First-principles data

With r2SCAN meta-GGA, we obtain for Ba2Pd3CuGe4 in P-4m2 a mean Bader charge (Ba) of 1.26 e, a mean Bader charge (Pd) of -0.66 e, a mean Bader charge (Cu) of -0.11 e and a mean Bader charge (Ge) of -0.11 e.
Calculations on LuAg(CO3)2 in C2/c with r2SCAN meta-GGA yield a mean Bader charge (Ag) of 0.72 e, a mean Bader charge (Lu) of 2.33 e, a mean Bader charge (C) of 2.38 e and a mean Bader charge (O) of -1.30 e.
With r2SCAN meta-GGA, we obtain for RhIr2 in Immm, orthorhombic a mean Bader charge (Rh) of 0.10 e and a mean Bader charge (Ir) of -0.05 e.
With r2SCAN meta-GGA, we obtain for CaAgSn in P-6m2, hexagonal a mean Bader charge (Ca) of 1.39 e, a mean Bader charge (Ag) of -0.64 e and a mean Bader charge (Sn) of -0.74 e.
With r2SCAN+rVV10, we obtain for CsNaTl2Cl4 in Imma, orthorhombic a mean Bader charge (Cs) of 0.83 e, a mean Bader charge (Na) of 0.90 e, a mean Bader charge (Tl) of 0.73 e and a mean Bader charge (Cl) of -0.80 e.
With r2SCAN meta-GGA, we obtain for CuAuGa2Se4 in I-42m, tetragonal a mean Bader charge (Cu) of 0.43 e, a mean Bader charge (Au) of 0.01 e, a mean Bader charge (Ga) of 1.06 e and a mean Bader charge (Se) of -0.64 e.
With r2SCAN+rVV10, we obtain for C22H24Cl2N2O4 in P-1, triclinic a mean Bader charge (C) of 0.25 e, a mean Bader charge (H) of 0.11 e, a mean Bader charge (O) of -1.21 e, a mean Bader charge (N) of -1.37 e and a mean Bader charge (Cl) of -0.28 e.
With r2SCAN+U, we obtain for βII-Li2MnSiO4 a mean Bader charge (Li) of 0.89 e, a mean Bader charge (Mn) of 1.49 e, a mean Bader charge (Si) of 3.30 e and a mean Bader charge (O) of -1.64 e.
Calculations on Rh5IrB4 in C2/m, monoclinic with r2SCAN meta-GGA yield a mean Bader charge (Rh) of -0.12 e, a mean Bader charge (Ir) of -0.17 e and a mean Bader charge (B) of 0.20 e.
Calculations on Y3Zn4Si2 in C2/m, monoclinic with r2SCAN meta-GGA yield a mean Bader charge (Y) of 1.65 e, a mean Bader charge (Zn) of -0.58 e and a mean Bader charge (Si) of -1.31 e.
Calculations on TlBiCdF6 in P-31c, trigonal with r2SCAN meta-GGA yield a mean Bader charge (Tl) of 0.91 e, a mean Bader charge (Bi) of 2.23 e, a mean Bader charge (Cd) of 1.50 e and a mean Bader charge (F) of -0.77 e.
With r2SCAN+rVV10, we obtain for Ti3VSe8 in R-3m, rhombohedral a mean Bader charge (Ti) of 1.70 e, a mean Bader charge (V) of 1.43 e and a mean Bader charge (Se) of -0.81 e.
With r2SCAN meta-GGA, we obtain for Er2Co3Si5 in C2/c, monoclinic a mean Bader charge (Er) of 1.59 e, a mean Bader charge (Co) of -0.79 e and a mean Bader charge (Si) of -0.16 e.
Calculations on Sc6P3Se2S in C2/m with r2SCAN meta-GGA yield a mean Bader charge (Sc) of 1.67 e, a mean Bader charge (P) of -1.90 e, a mean Bader charge (Se) of -1.41 e and a mean Bader charge (S) of -1.50 e.
With r2SCAN meta-GGA, we obtain for Y3CuGe3 in C2/m, monoclinic a mean Bader charge (Y) of 1.57 e, a mean Bader charge (Cu) of -0.45 e and a mean Bader charge (Ge) of -1.42 e.
Calculations on MgGa3 in Pmm2, orthorhombic with r2SCAN meta-GGA yield a mean Bader charge (Mg) of 1.55 e and a mean Bader charge (Ga) of -0.52 e.